First-principles data

[ωB97M-V/SMD//B3LYP-D4] the first intermediate in the aqueous cleavage of the Ge-Ge bond of Ge(OH)F2-GeH3 (a cluster model of germanium) by OH⁻, 3 further explicit waters, etchant at 1 mol/L, associative path; at this point: adduct: Ge–Ge(leaving group) Wiberg bond index = 0.90, IAO atomic charge at the Ge centre = 1.40 e, charge of the departing Ge atom in the intrinsic atomic orbital basis = 0.25 e
[ωB97M-V/SMD//B3LYP-D4] first transition state in the aqueous cleavage of the Ge-Ge bond of Ge(OH)F2-GeH3 (a cluster model of germanium) by F⁻, 3 further explicit waters, etchant at 1 mol/L, associative path; at this point: Ge-F forms and Ge-O forms: Ge–Ge(leaving group) Wiberg bond index = 0.91, IAO atomic charge at the Ge centre = 1.42 e, charge of the departing Ge atom in the intrinsic atomic orbital basis = 0.24 e
[ωB97M-V/SMD//B3LYP-D4] transition state in the aqueous oxidation of the Ge-Ge bond of GeH2(GeH3)-GeH3 (a cluster model of germanium) by H2O2, 6 further explicit waters, etchant at 1 mol/L, one-step oxidation; at this point: 2 Ge-O bonds form, Ge-Ge breaks and O-O breaks: Ge–Ge(leaving group) Wiberg bond index = 0.78, IAO atomic charge at the Ge centre = 0.30 e, charge of the departing Ge atom in the intrinsic atomic orbital basis = 0.27 e, forming-bond Ge–O Wiberg index = 0.28